Simulation summary

DD-RSH-CAM gives a neutral Fe vacancy in Ca2FeSbO6 in P21/c (40-atom cell) (remark: not the ground state) a calculated occupied-unoccupied gap of 1.364 eV, a total spin magnetic moment of the cell of 12 μB and a highest spin magnetic moment among all atomic sites of 4.401 μB. vdW-DF predicts that Ba replacing Cs in VCs₂Cl₄Br₂ in #139 (1 in 8) (remark: doubtful: it includes the strain energy of another functional's geometry) has a substitution energy E_sub of -2.8 eV. HSE06 hybrid DFT gives a neutral F interstitial in Ge₇S₂Se₃Te₂ in #8 (42-atom cell) a calculated occupied-unoccupied gap of 0.000 eV. r2SCAN+D3(BJ) gives the (1 0 0) surface of Zn₃CuSr in #63 (9.0 Å film) a work function φ of 3.6 eV. HSE06 hybrid DFT gives Mg₂SbPO₆ in #63 a formation energy of -2.4 eV atom⁻¹. vdW-DF-cx gives Fe replacing Cu (site 4 of 5) in Cu₇Co in #10 (1 in 28) (remark: doubtful: it includes the strain energy of another functional's geometry) a substitution energy E_sub of 0.2 eV. r2SCAN meta-GGA predicts that a neutral missing Zr atom (next to 2 Sc and 9 Zr) in Zr₇Sc in #71 (24-atom cell, Zr-rich) has an energy of formation of 1.9 eV. r2SCAN meta-GGA gives P replacing Ru in RuLaBa₂O₆ in #2 (1 in 4) (remark: not the ground state) a lattice parameter along the a axis of 5.995 Å, a length of lattice vector b of 5.984 Å, a cell length c of 5.984 Å, an average of the 6 shortest interatomic distances from the doping site of 1.769 Å and a relative change in volume per atom of -2.732 %. HSE06 hybrid DFT predicts that O replacing F in HgScCsF₆ in #149 (16.7% O) (remark: doubtful) has a lattice parameter along the a axis of 5.990 Å, a mean dopant–nearest-neighbour distance of 2.058 Å and a relative change in volume per atom of 2.441 %. vdW-DF predicts that Cu3Au-type Ir₃Nb has a D(E) averaged from about 0.4 eV below to about 0.4 eV above EF of 0.480 states/eV per atom. revTPSS gives a neutral missing Ge atom (site 2 of 5) in SnGe₁₁ in #21 (24-atom cell) a D(E) averaged from about 0.4 eV below to about 0.4 eV above EF of 0.213 states/eV per atom. DFT (PBEsol) predicts that Ru replacing Nb (5-fold site) in Nb₅Ba₂O₉ in #123 (1 in 10) has a substitution energy E_sub of 3.1 eV. N12 gives the (1 1 0) surface of Hf₅Te₄ in #87 (7.5 Å film) a D(E) averaged from about 0.2 eV below to about 0.2 eV above EF of 0.407 states/eV per atom. r2SCAN+D3(BJ)-ATM predicts that Sc₈C₄N in #166 (remark: doubtful: the average over energy may be far from the value at the Fermi level itself, and can even change the other way) has a D(E) averaged from about 0.4 eV below to about 0.4 eV above EF of 0.507 states/eV per atom. PET-OMat-S (machine-learned potential) predicts that Ru₂MoTi₃ in #123 has an average volume per atom of 15 Å3/atom. revTPSS gives Y₄SiPSe₂ in #10 a D(E) averaged from about 0.4 eV below to about 0.4 eV above EF of 0.249 states/eV per atom. HSE06 hybrid DFT gives a neutral missing Zr atom in a sheet of ZrCl (36-atom cell) (remark: doubtful) a work function φ of 4.6 eV. optB88-vdW gives O substituting for N (site 3 of 4) in Y6ScInN8 in P2/m (1 in 16) (remark: doubtful: it includes the strain energy of another functional's geometry) a substitution energy E_sub of -2.8 eV. HSE06 hybrid DFT gives Zn replacing Al (site 2 of 2) in Al₄BaO₇ in #15 (1 in 8) a calculated maximum bandgap in the neighbourhood of the Fermi energy of 4.282 eV, a calculated occupied-unoccupied gap of 0.000 eV, a total spin magnetic moment of the cell of 1 μB and a highest spin magnetic moment among all atomic sites of 0.244 μB. r2SCAN meta-GGA predicts that TiWO₄ in #109 has a D(E) averaged from about 0.4 eV below to about 0.4 eV above EF of 0.510 states/eV per atom. DFT (PBEsol) gives Te replacing Br in Bi₂ScS₄Br in #12 (1 in 6) (remark: doubtful: it relaxed to a cell whose proportions differ from the given one's by over 8%) a total spin magnetic moment of the cell of 1 μB and a highest spin magnetic moment among all atomic sites of 0.524 μB. DFT (PBEsol) gives Al₄InP₄As in #44 a G_VRH of 40.72 GPa, an aggregate Young's modulus Y (VRH) of 104.4 GPa, a Poisson's ratio (Voigt–Reuss–Hill average) of 0.282, a Vickers hardness predicted by an empirical model of 6.149 GPa and a longitudinal sound velocity vl (polycrystalline) of 6.467 km/s. PET-OMat-S (machine-learned potential) gives Ni₁₂CoRh₃ in #123 a G_VRH of 90.67 GPa, an aggregate Young's modulus Y (VRH) of 235.7 GPa, an elastic stiffness c11 of 265.6 GPa, an elastic stiffness c12 of 158.8 GPa, an elastic stiffness c13 of 161.6 GPa and an elastic stiffness c33 of 268.2 GPa. r2SCAN meta-GGA predicts that PtCo₂V in #123 (remark: doubtful) has a lattice parameter along the a axis of 3.684 Å and a cell length c of 3.658 Å.